Calculated properties

Formula; Case; Method; Co-C distance in the transition state (breaking bond) [Å]; Magnitude of the transition state's imaginary frequency (rigid slab) [cm-1]; Net Bader charge on the adsorbate in the transition state [e]; Zero-point correction to the forward barrier [eV]
Co(CH2CHCH2)(CO)3* ⟶ Co(CH2CHCH2)(CO)2* + CO* on Co/Si-terminated CoSi(100) with an H areal density of 15.4 atoms per nm²; in-plane cell area 1.56 nm²; rev-vdW-DF2; 3.16; 41; -0.27; 0.01